Computed values

formula	symmetry	method	result
Al2Se3	Cc	r2SCAN	root-mean-square displacement of Al along one axis at 298 K 0.104 Å; root-mean-square displacement of Se along one axis at 298 K 0.109 Å
CsAg4Cl7	Immm	r2SCAN+rVV10	root-mean-square displacement of Cs along one axis at 298 K 0.177 Å; root-mean-square displacement of Ag along one axis at 298 K 0.144 Å; root-mean-square displacement of Cl along one axis at 298 K 0.162 Å
BiMnInO6	P-31c	r2SCAN+U	root-mean-square displacement of Bi along one axis at 298 K 0.062 Å; root-mean-square displacement of Mn along one axis at 298 K 0.058 Å; root-mean-square displacement of In along one axis at 298 K 0.065 Å; root-mean-square displacement of O along one axis at 298 K 0.077 Å
Ba(ClO3)2·H2O	C2/c	r2SCAN	root-mean-square displacement of Ba along one axis at 298 K 0.113 Å; root-mean-square displacement of H along one axis at 298 K 0.218 Å; root-mean-square displacement of Cl along one axis at 298 K 0.118 Å; root-mean-square displacement of O along one axis at 298 K 0.159 Å
ZnGa2Te2Se2	P1	r2SCAN+rVV10	root-mean-square displacement of Zn along one axis at 298 K 0.118 Å; root-mean-square displacement of Ga along one axis at 298 K 0.107 Å; root-mean-square displacement of Te along one axis at 298 K 0.104 Å; root-mean-square displacement of Se along one axis at 298 K 0.105 Å
PrBi2O4I	P4/mmm	r2SCAN	root-mean-square displacement of Pr along one axis at 298 K 0.079 Å; root-mean-square displacement of Bi along one axis at 298 K 0.081 Å; root-mean-square displacement of O along one axis at 298 K 0.088 Å; root-mean-square displacement of I along one axis at 298 K 0.121 Å
KAgNpS3	Cmcm	r2SCAN	root-mean-square displacement of K along one axis at 298 K 0.178 Å; root-mean-square displacement of Ag along one axis at 298 K 0.126 Å; root-mean-square displacement of Np along one axis at 298 K 0.089 Å; root-mean-square displacement of S along one axis at 298 K 0.107 Å
Cd(H2PO4)2·2H2O	P2_1/c	r2SCAN+rVV10	root-mean-square displacement of Cd along one axis at 298 K 0.109 Å; root-mean-square displacement of H along one axis at 298 K 0.169 Å; root-mean-square displacement of P along one axis at 298 K 0.109 Å; root-mean-square displacement of O along one axis at 298 K 0.139 Å